Simulation summary

[PET-OMat-S (machine-learned potential)] Ga₆PN₅ (space group P31m, trigonal): isotropic shear modulus μ (Hill approximation) = 92.34 GPa, E_Hill = 227.7 GPa, highest phonon frequency at q = 0 for the cell used in the calculation = 622.1 1/cm, ΔH_mix relative to GaP (P3m1) and GaN (P3m1) = 104.9 meV per atom, ν_H = 0.233, empirically predicted hardness H_V = 13.94 GPa